| Formula | System | Method | Remark | Result |
|---|---|---|---|---|
| clean silver (111) surface | ordered monolayer of the thiol C12H10S (R-SH → RS* + ½ H2, R = biphenyl-4-yl), 4.63 molecules/nm², 2 per cell | rev-vdW-DF2 | without the metal adatoms that real thiolates bind | average number of bonds to the surface 3 per molecule; average S(molecule)–Ag(surface) bond distance 2.60 Å |
| aqueous oxidation of the Si-H bond of Si(BH3⁻)(SiH3)(OH)-H (a cluster model of silicon with boron) by HO2⁻ | 1 M etchant, +3 explicit H2O, multi-step oxidation | ωB97M-V/SMD//B3LYP-D4 | this method missed its lab check; continuum solvation is poor at so high a charge | Gibbs energy change ΔG for forming the prereaction complex from the separated reactants at 25 °C 17.4 kJ mol⁻¹; Gibbs energy of activation Δ‡G for TS1 measured from the isolated reactants (formation of the Si-O bond, 25 °C) 43.1 kJ mol⁻¹; free energy ΔG of the reaction intermediate referenced to infinitely separated reactants (adduct, 25 °C) 39.8 kJ mol⁻¹; free energy of the second transition state (H–O bond forming, Si–H and O–O bonds breaking, hydrogen transfer) with respect to the isolated reactants at 25 °C 92.3 kJ mol⁻¹; free energy of the product complex with respect to the isolated reactants at 25 °C -421.3 kJ mol⁻¹ |
| gas-phase reaction Bi(NH2)3 → Bi(NH2)2 + NH2 | - | ωB97M(2)//PBE0-D3(BJ) | not checked against measurements | bond strength as the dissociation enthalpy at T = 298 K 250.4 kJ mol⁻¹ |
| the gas-phase reaction SiH2(NMe2)2 → SiH3(NMe2) + MeN=CH2 | - | r2SCAN-D4//PBE0-D3(BJ) | not checked against measurements | ΔH‡_298K for a single step 272.0 kJ mol⁻¹ |
| cubic perovskite strontium titanate | Zn_Sr defect | HSE06 hybrid DFT | the carriers may be the host's own; a charge may not be stable | highest stable charge q 2 e |
| non-crystalline InGaZnO4 | Ga atom (with a share of the trapped electrons; neighbours O at 1.84, 1.84 and 1.94 Å; nearest metal Ga at 2.60 Å; 2.92 Å from the defect) at an O vacancy holding one H (charge -1; as H on metal; the missing O was bonded to 1 In, 1 Ga and 1 Zn; nearest metals Zn at 2.0 Å, In at 2.1 Å, Ga at 2.2 Å, Ga at 2.6 Å and Ga at 2.9 Å) | r2SCAN meta-GGA | not checked against measurements; a learned potential made the glass; it may ionize in a larger cell; metals trap two of the electrons, and in HSE06 such forms are almost never as stable as charge +1; without the cell's charged background, about 0.2 eV higher per unit of positive charge; with the core hole its sign may differ | Ga 1s binding energy shift in the initial-state approximation, relative to the Ga mean in the pristine film -0.23 eV; initial-state Ga 1s core-level binding energy shift relative to the same atom in the defect-free structure -0.09 eV |
| reaction TiCp(NH)* + H* → Ti(NH)* + CpH* on N/Ti-terminated TiN(100) | - | r2SCAN+rVV10//rev-vdW-DF2 | this method puts whole depositions too far uphill | reaction energy at infinite separation of the adsorbed species 2.66 eV |
| intermediate in the aqueous cleavage of the Si-Br bond of Si(SiH3)3-Br (a cluster model of silicon after a halogen's etch) by H3PO4 | 3 further explicit waters, etchant at 1 mol/L, associative path; at this point: adduct | B3LYP-D4/C-PCM | - | r(Si–Br_leaving) 2.955 Å; new-bond length d(Si–O) 1.788 Å; angle between the newly formed bond and the leaving-group bond 179 deg |
| SiH3SiH adsorbed on Si-terminated TiSi(210) (axes b < c < a) | - | r2SCAN+rVV10//rev-vdW-DF2 | the same calculation in rev-vdW-DF2 missed its lab check | energy of formation from SiH4(g) and H2(g) -1.24 eV |
| additional Cl atom in a-Ta36Si14N50 | in one cell, at the highest saddle of the easiest endless path, with nearby atoms Si 2.12, N 2.29, Ta 2.45, Ta 2.85, Ta 3.09 Å away, without zero-point energy | r2SCAN meta-GGA | not checked against measurements; the glass itself settled at a site, which makes this unsure; for H in metallic glasses such barriers are mostly above the measured ones; a learned potential made the glass | activation energy for diffusion 4.24 eV |
| isolated neutral Se–Re atom pair | head-on impact, CM-frame energies, lowest electronic state obtained | scalar-relativistic LDA | not checked against measurements | closest-approach distance at 1000 eV 0.675 Å; closest-approach distance at 3000 eV 0.500 Å |
| the aqueous cleavage of the Si-N bond of Si(OH)2F-NHSiH3 (a cluster model of silicon nitride) by HF | 3 further explicit waters, etchant at 1 mol/L, associative path | ωB97M-V/C-PCM//B3LYP-D4 | this method missed its lab check | Gibbs energy change ΔG for forming the prereaction complex from the separated reactants at 25 °C 24.4 kJ mol⁻¹; ΔG_TS1 vs. isolated reactants (Si–F bond making plus 2 H transfers, T = 25 °C) 51.8 kJ mol⁻¹; G_rel of the 1st intermediate (adduct, T = 25 °C, referenced to separated reactants) 25.6 kJ mol⁻¹; Gibbs free energy of the second transition state (H transfer) relative to the separated reactants at 25 °C 30.0 kJ mol⁻¹; Gibbs free energy of the second intermediate (adduct) relative to the separated reactants at 25 °C -16.8 kJ mol⁻¹; ΔG‡ for Si-N bond cleavage via TS3 measured from the separated reactants at 25 °C -1.6 kJ mol⁻¹ |